DFT results

| crystal | symmetry | method | theoretical density [g/cm^3] | mean nearest-neighbour distance [angstrom] | a-axis lattice constant [angstrom] | lattice parameter c [angstrom] | mean bond length between the Cu site and its 6 nearest neighbours [angstrom] |
|---|---|---|---|---|---|---|---|
| Nb2CuNaO6 | R3 | GGA-PBEsol | 5.399 | 1.959 | 5.307 | 13.93 | 2.394 |